DFT results

r2SCAN+rVV10 gives YSb2 in Cmce a shear elastic modulus of 34.8 GPa, a Young modulus of 88.7 GPa, a Poisson's ratio of 0.27, a mass density of 6.67 g/cm3, a bulk modulus of 64.1 GPa and a universal anisotropy index A^U of 0.71.
r²SCAN gives Zn7Cu2Zr3 in R-3m a shear elastic modulus of 59.3 GPa, a Young modulus of 153 GPa, a Poisson's ratio of 0.29, a mass density of 7.65 g/cm3, a bulk modulus of 122 GPa and a universal anisotropy index A^U of 0.06.
r²SCAN gives PtPdCa2 in P4/mmm a shear elastic modulus of 26.5 GPa, a Young modulus of 70.7 GPa, a Poisson's ratio of 0.33, a mass density of 7.52 g/cm3, a bulk modulus of 70.8 GPa and a universal anisotropy index A^U of 0.41.
r²SCAN gives In2Pd9Y in P4/mmm a shear elastic modulus of 44.2 GPa, a Young modulus of 121 GPa, a Poisson's ratio of 0.37, a mass density of 10.8 g/cm3, a bulk modulus of 151 GPa and a universal anisotropy index A^U of 1.9.
r²SCAN gives β-WLa2O6 a shear elastic modulus of 46.9 GPa, a Young modulus of 126 GPa, a Poisson's ratio of 0.34, a mass density of 7.40 g/cm3, a bulk modulus of 128 GPa and a universal anisotropy index A^U of 0.21.
r²SCAN predicts that AlGa2V in I-4m2 has a shear elastic modulus of 100 GPa, a Young modulus of 241 GPa, a Poisson's ratio of 0.20, a mass density of 6.30 g/cm3, a bulk modulus of 132 GPa and a universal anisotropy index A^U of 0.23.
r²SCAN gives Hf10Si7 in P-31m a shear elastic modulus of 90.3 GPa, a Young modulus of 225 GPa, a Poisson's ratio of 0.24, a mass density of 10.7 g/cm3, a bulk modulus of 147 GPa and a universal anisotropy index A^U of 0.22.
r2SCAN+U gives Mn(SO4)2 in R3 a shear elastic modulus of 32.6 GPa, a Young modulus of 81.3 GPa, a Poisson's ratio of 0.25, a mass density of 3.03 g/cm3, a bulk modulus of 53.2 GPa and a universal anisotropy index A^U of 0.38.